DFT results

At the r2SCAN+rVV10 level, MoSnS2Se2 (space group P-6m2, No. 187) (remark: without LO-TO splitting) shows a highest zone-center phonon frequency of 374 cm⁻¹.

According to r2SCAN+D3(BJ), CsTaOI3Br (space group P1) (remark: without LO-TO splitting) has a highest zone-center phonon frequency of 604 cm⁻¹.

According to HSEsol, Ni3CaB (space group P4mm, No. 99) (on the lattice of CaPt3B) (remark: doubtful: a control may not isolate what it is meant to, or may not be quite as described; without LO-TO splitting) has a highest zone-center phonon frequency of 435 cm⁻¹.

At the PET-OMat-S (machine-learned potential) level, Cu2ZrSc3 (space group P4/mmm, No. 123) (-1.2% biaxial strain in the (001) plane) (remark: without LO-TO splitting) shows a highest zone-center phonon frequency of 210 cm⁻¹.

At the rVV10 level, In4SSe (space group C2/m, No. 12) (remark: without LO-TO splitting) shows a highest zone-center phonon frequency of 156 cm⁻¹.

At the BLYP level, K2HfH6 (space group P-62m) (+1.5% biaxial strain in the (0001) plane) (remark: without LO-TO splitting) shows a highest zone-center phonon frequency of 1356 cm⁻¹.

At the DFT (r2SCAN) level, delafossite ScCuO2 (space group R-3m) (remark: without LO-TO splitting) shows a highest zone-center phonon frequency of 701 cm⁻¹.

At the DFT (r2SCAN) level, GaBiSbInO6 (space group R3) (at 2 GPa) (remark: without LO-TO splitting) shows a highest zone-center phonon frequency of 693 cm⁻¹.

According to PET-OMAD-S (machine-learned potential), CoFeMn2Ba2P4 (space group C222, No. 21) (remark: without LO-TO splitting) has a highest zone-center phonon frequency of 428 cm⁻¹.

At the DFT (r2SCAN) level, CsI2 (space group C2/m, No. 12) (remark: without LO-TO splitting) shows a highest zone-center phonon frequency of 155 cm⁻¹.

According to DFT (r2SCAN), Zr4CdGa (space group I422) (-1% uniaxial strain along [110]) (remark: without LO-TO splitting) has a highest zone-center phonon frequency of 239 cm⁻¹.

According to SevenNet-l3i5 (machine-learned potential), InAuPtSr (space group R3m, No. 160) (remark: without LO-TO splitting) has a highest zone-center phonon frequency of 153 cm⁻¹.